First-principles data

## In2TiO5 (Cmcm)
r²SCAN results
average on-site force constant of In: 283 N/m
average on-site force constant of Ti: 330 N/m
average on-site force constant of O: 203 N/m

## ZnMn(CO3)2 (R-3, no. 148)
r²SCAN+U results
average on-site force constant of Zn: 127 N/m
average on-site force constant of Mn: 132 N/m
average on-site force constant of C: 895 N/m
average on-site force constant of O: 400 N/m

## sodium zirconium arsenate (R-3c, no. 167)
r²SCAN results
average on-site force constant of Na: 33 N/m
average on-site force constant of Zr: 380 N/m
average on-site force constant of As: 817 N/m
average on-site force constant of O: 278 N/m

## Ca2LaNbO6 (Pc, no. 7)
r²SCAN results
average on-site force constant of Ca: 139 N/m
average on-site force constant of La: 190 N/m
average on-site force constant of Nb: 441 N/m
average on-site force constant of O: 167 N/m

## Ag2BiO3 (Pnn2)
r²SCAN results
average on-site force constant of Ag: 87 N/m
average on-site force constant of Bi: 260 N/m
average on-site force constant of O: 130 N/m

## CaLaGaO4 (Pnma, no. 62)
r²SCAN results
average on-site force constant of Ca: 148 N/m
average on-site force constant of La: 185 N/m
average on-site force constant of Ga: 360 N/m
average on-site force constant of O: 172 N/m

## HfGeS3 (Pnma, no. 62)
r²SCAN+rVV10 results
average on-site force constant of Hf: 189 N/m
average on-site force constant of Ge: 100 N/m
average on-site force constant of S: 133 N/m

## CoGe2 (I4/mcm)
r²SCAN results
average on-site force constant of Co: 131 N/m
average on-site force constant of Ge: 118 N/m

## Sr2AlGeP (P2_1/m, no. 11)
r²SCAN+rVV10 results
average on-site force constant of Sr: 70 N/m
average on-site force constant of Al: 135 N/m
average on-site force constant of Ge: 85 N/m
average on-site force constant of P: 132 N/m

## BaMgSi (Pnma, no. 62)
r²SCAN results
average on-site force constant of Ba: 62 N/m
average on-site force constant of Mg: 59 N/m
average on-site force constant of Si: 70 N/m

## strontium thiocyanate (C2/c, no. 15)
r²SCAN results
average on-site force constant of Sr: 79 N/m
average on-site force constant of C: 755 N/m
average on-site force constant of N: 582 N/m
average on-site force constant of S: 228 N/m

## YIrAl (Pnma, no. 62)
r²SCAN results
average on-site force constant of Y: 114 N/m
average on-site force constant of Ir: 120 N/m
average on-site force constant of Al: 113 N/m

## cubic trihafnium tetranitride (I-43d, no. 220)
r²SCAN results
average on-site force constant of Hf: 307 N/m
average on-site force constant of N: 234 N/m

## Pt5TlSi (P4/mmm, no. 123)
r²SCAN results
average on-site force constant of Pt: 146 N/m
average on-site force constant of Tl: 132 N/m
average on-site force constant of Si: 189 N/m

## rubidium orthophosphate (Pnma, no. 62)
r²SCAN results
average on-site force constant of Rb: 45 N/m
average on-site force constant of P: 968 N/m
average on-site force constant of O: 285 N/m

## Mg2Te3O8 (C2/c)
r²SCAN results
average on-site force constant of Mg: 153 N/m
average on-site force constant of Te: 454 N/m
average on-site force constant of O: 219 N/m

## Pb2TeO5 (C2/c, no. 15)
r²SCAN results
average on-site force constant of Pb: 103 N/m
average on-site force constant of Te: 638 N/m
average on-site force constant of O: 179 N/m

## Cu2NiGeO4 (P2/m, no. 10)
r²SCAN+U results
average on-site force constant of Cu: 168 N/m
average on-site force constant of Ni: 245 N/m
average on-site force constant of Ge: 396 N/m
average on-site force constant of O: 264 N/m

## SrLa2O4 (Fd-3m)
r²SCAN results
average on-site force constant of Sr: 102 N/m
average on-site force constant of La: 202 N/m
average on-site force constant of O: 104 N/m

## C10H12FeN6O2PdS4 (P-1)
r²SCAN+rVV10 results
average on-site force constant of Fe: 158 N/m
average on-site force constant of Pd: 185 N/m
average on-site force constant of C: 790 N/m
average on-site force constant of O: 483 N/m
average on-site force constant of N: 617 N/m
average on-site force constant of H: 230 N/m

## MgNiW2O8 (P1)
r²SCAN+U results
average on-site force constant of Mg: 171 N/m
average on-site force constant of Ni: 163 N/m
average on-site force constant of W: 812 N/m
average on-site force constant of O: 275 N/m

## Sb2O5 (C2/c)
r²SCAN results
average on-site force constant of Sb: 552 N/m
average on-site force constant of O: 254 N/m

## Y2CoGeO6 (P2_1/c, no. 14)
r²SCAN+U results
average on-site force constant of Y: 226 N/m
average on-site force constant of Co: 186 N/m
average on-site force constant of Ge: 417 N/m
average on-site force constant of O: 199 N/m

## Na2LiAlP2 (Cmce, no. 64)
r²SCAN results
average on-site force constant of Na: 32 N/m
average on-site force constant of Li: 59 N/m
average on-site force constant of Al: 161 N/m
average on-site force constant of P: 125 N/m

## SrLaAsSe (R3m, no. 160)
r²SCAN+rVV10 results
average on-site force constant of Sr: 74 N/m
average on-site force constant of La: 110 N/m
average on-site force constant of As: 95 N/m
average on-site force constant of Se: 70 N/m

## nickel(II) pyrovanadate (C2/m, no. 12)
r²SCAN+U results
average on-site force constant of Ni: 144 N/m
average on-site force constant of V: 676 N/m
average on-site force constant of O: 237 N/m

## RbUO3 (Pm-3m, no. 221)
r²SCAN+U results
average on-site force constant of Rb: 56 N/m
average on-site force constant of U: 439 N/m
average on-site force constant of O: 120 N/m

## LiMn4O8 (P2_12_12_1, no. 19)
r²SCAN+U results
average on-site force constant of Li: 67 N/m
average on-site force constant of Mn: 421 N/m
average on-site force constant of O: 235 N/m

## MgSi23 (Pm-3n, no. 223)
r²SCAN results
average on-site force constant of Mg: 11 N/m
average on-site force constant of Si: 198 N/m

## BaTi3(BO3)4 (C2)
r²SCAN+U results
average on-site force constant of Ba: 154 N/m
average on-site force constant of Ti: 294 N/m
average on-site force constant of B: 587 N/m
average on-site force constant of O: 317 N/m

## LuCoGa5 (P4/mmm, no. 123)
r²SCAN results
average on-site force constant of Lu: 161 N/m
average on-site force constant of Co: 167 N/m
average on-site force constant of Ga: 107 N/m

## Ru2O3F3 (R-3, no. 148)
r²SCAN results
average on-site force constant of Ru: 530 N/m
average on-site force constant of O: 236 N/m
average on-site force constant of F: 119 N/m